DFT results

B₄ErMo (Pbam) by r2SCAN meta-GGA → elastic constant C44 212 GPa, elastic constant C55 209 GPa, elastic constant C66 220 GPa
Ca₂RuZn₆ (P3̄m1) by r2SCAN meta-GGA → elastic constant C11 110 GPa, elastic constant C12 34.5 GPa, elastic constant C13 59.9 GPa, elastic constant C33 106 GPa, elastic constant C44 34.3 GPa, elastic constant C14 18.6 GPa
Ca2ZrWO6 (P21/c) by r2SCAN+U → elastic constant C11 252 GPa, elastic constant C12 159 GPa, elastic constant C13 90.9 GPa, elastic constant C22 288 GPa, elastic constant C23 88.1 GPa, elastic constant C33 326 GPa
BaGa₅Ni₂ (Immm) by r2SCAN meta-GGA → elastic constant C11 150 GPa, elastic constant C12 56.2 GPa, elastic constant C13 21.9 GPa, elastic constant C22 162 GPa, elastic constant C23 40.8 GPa, elastic constant C33 102 GPa
perovskite MnO₃V (Pnma) by r2SCAN+U → elastic constant C11 370 GPa, elastic constant C12 125 GPa, elastic constant C13 162 GPa, elastic constant C22 337 GPa, elastic constant C23 99.3 GPa, elastic constant C33 312 GPa
Ca₃O₁₂Ti₄Y (Pm) by r2SCAN+U → elastic constant C11 310 GPa, elastic constant C12 113 GPa, elastic constant C13 143 GPa, elastic constant C22 322 GPa, elastic constant C23 115 GPa, elastic constant C33 320 GPa
La2FeSi3 (Fmmm) by r2SCAN meta-GGA → elastic constant C11 199 GPa, elastic constant C12 43.6 GPa, elastic constant C13 45.0 GPa, elastic constant C22 144 GPa, elastic constant C23 43.5 GPa, elastic constant C33 200 GPa
GeNiSi₂Sr (I4mm) by r2SCAN meta-GGA → elastic constant C11 155 GPa, elastic constant C12 57.7 GPa, elastic constant C13 56.6 GPa, elastic constant C33 162 GPa, elastic constant C44 65.0 GPa, elastic constant C66 55.7 GPa
CrSb₂Zr₆ (P6̄2m) by r2SCAN meta-GGA → elastic constant C11 190 GPa, elastic constant C12 87.6 GPa, elastic constant C13 70.6 GPa, elastic constant C33 135 GPa, elastic constant C44 74.3 GPa
Er₃Ga₉Pt₂ (Immm) by r2SCAN meta-GGA → elastic constant C44 74.8 GPa, elastic constant C55 83.4 GPa, elastic constant C66 37.4 GPa
Pd7SbTe2 (I4/mmm) by r2SCAN meta-GGA → elastic constant C11 155 GPa, elastic constant C12 95.0 GPa, elastic constant C13 123 GPa, elastic constant C33 141 GPa, elastic constant C44 48.4 GPa, elastic constant C66 10.0 GPa
LaTiAsO2 (Cmcm) by r2SCAN meta-GGA → elastic constant C11 201 GPa, elastic constant C12 81.3 GPa, elastic constant C13 104 GPa, elastic constant C22 270 GPa, elastic constant C23 74.2 GPa, elastic constant C33 203 GPa
Al₄Fe₄Ga₄Sc (I4/mmm) by r2SCAN meta-GGA → elastic constant C11 249 GPa, elastic constant C12 46.2 GPa, elastic constant C13 38.5 GPa, elastic constant C33 214 GPa, elastic constant C44 68.9 GPa, elastic constant C66 69.6 GPa
BaSn₂Zn₂ (I4/mmm) by r2SCAN meta-GGA → elastic constant C11 71.1 GPa, elastic constant C12 37.6 GPa, elastic constant C13 37.4 GPa, elastic constant C33 86.5 GPa, elastic constant C44 32.4 GPa, elastic constant C66 34.9 GPa
Ca2Ir2Ga (C2/c) by r2SCAN meta-GGA → elastic constant C11 161 GPa, elastic constant C12 66.5 GPa, elastic constant C13 96.2 GPa, elastic constant C22 120 GPa, elastic constant C23 57.0 GPa, elastic constant C33 140 GPa
Zr3Hg (Pm-3n) by r2SCAN meta-GGA → elastic constant C11 221 GPa, elastic constant C12 54.6 GPa, elastic constant C44 52.8 GPa
rock-salt SSn by r2SCAN meta-GGA → elastic constant C11 143 GPa, elastic constant C12 16.2 GPa, elastic constant C44 21.1 GPa
H₆K₂O₆Sn (R3̄) by r2SCAN meta-GGA → elastic constant C11 57.6 GPa, elastic constant C12 20.8 GPa, elastic constant C13 34.1 GPa, elastic constant C33 58.9 GPa, elastic constant C44 26.2 GPa, elastic constant C14 10.9 GPa
Au₆MnZr (C2/m) by r2SCAN meta-GGA → elastic constant C44 39.1 GPa, elastic constant C55 28.8 GPa, elastic constant C66 55.7 GPa, elastic constant C15 -15.1 GPa, elastic constant C25 5.8 GPa, elastic constant C35 17.5 GPa
F₃OV (P2₁/c) by r2SCAN+rVV10 → elastic constant C46 1.0 GPa
Ir₅PtRh₄ (C2/m) by r2SCAN meta-GGA → elastic constant C11 616 GPa, elastic constant C12 157 GPa, elastic constant C13 210 GPa, elastic constant C22 612 GPa, elastic constant C23 223 GPa, elastic constant C33 541 GPa
BaSrMgTaO6 (F-43m) by r2SCAN meta-GGA → elastic constant C11 227 GPa, elastic constant C12 84.9 GPa, elastic constant C44 72.4 GPa
Cr₂CuPd₉ (P4/mmm) by r2SCAN meta-GGA → elastic constant C11 215 GPa, elastic constant C12 147 GPa, elastic constant C13 150 GPa, elastic constant C33 212 GPa, elastic constant C44 81.6 GPa, elastic constant C66 81.4 GPa
Sr2In3Ga (Cm) by r2SCAN meta-GGA → elastic constant C11 77.3 GPa, elastic constant C12 23.7 GPa, elastic constant C13 17.8 GPa, elastic constant C22 73.3 GPa, elastic constant C23 28.6 GPa, elastic constant C33 76.7 GPa
Ag₂F₈Ni (P2₁/c) by r2SCAN+U → elastic constant C44 19.2 GPa, elastic constant C55 43.6 GPa, elastic constant C66 7.2 GPa, elastic constant C15 0.9 GPa, elastic constant C25 -0.5 GPa, elastic constant C35 17.2 GPa
ClCs₈Ga₁₁ (R3̄c) by r2SCAN meta-GGA → elastic constant C11 25.6 GPa, elastic constant C12 8.2 GPa, elastic constant C13 8.6 GPa, elastic constant C33 21.8 GPa, elastic constant C44 10.6 GPa, elastic constant C14 0.7 GPa
C₈H₈N₆NiS₂ (P2₁/c) by r2SCAN+rVV10 → elastic constant C46 -0.4 GPa
Zr2ON2 (P1) by r2SCAN meta-GGA → elastic constant C44 103 GPa, elastic constant C55 98.7 GPa, elastic constant C66 96.1 GPa, elastic constant C14 2.8 GPa, elastic constant C15 1.2 GPa, elastic constant C16 1.4 GPa
CaThBr6 (Pmma) by r2SCAN+rVV10 → elastic constant C11 71.0 GPa, elastic constant C12 26.8 GPa, elastic constant C13 11.5 GPa, elastic constant C22 61.3 GPa, elastic constant C23 22.9 GPa, elastic constant C33 24.5 GPa
NPdTi₃ (Imma) by r2SCAN meta-GGA → elastic constant C44 89.9 GPa, elastic constant C66 80.3 GPa
Mn₂Nb₂O₇ (C2/m) by r2SCAN+U → elastic constant C44 27.7 GPa, elastic constant C55 34.2 GPa, elastic constant C66 30.2 GPa, elastic constant C15 6.0 GPa, elastic constant C25 13.1 GPa, elastic constant C35 1.7 GPa
CaLaNi₂ (R3m) by r2SCAN+rVV10 → elastic constant C11 82.9 GPa, elastic constant C12 45.4 GPa, elastic constant C13 14.8 GPa, elastic constant C33 51.9 GPa, elastic constant C44 8.8 GPa, elastic constant C14 3.6 GPa